First-principles data

PET-MAD, by classical dynamics predicts that RhAgK2F6 (Cc, #9) (element: K, temperature: 600, vacancies: 2) has a log10 of K's tracer diffusion coefficient (or its upper limit) at 600 K with 2% of its sites empty, in dynamics under a universal potential of -6.54 cm²/s, a log10 of K's ionic conductivity (or its upper limit) at 600 K with 2% of its sites empty, in dynamics under a universal potential of -1.78 S/cm and an activation energy of K's diffusion with 2% of its sites empty, in dynamics under a universal potential of 0.28 eV.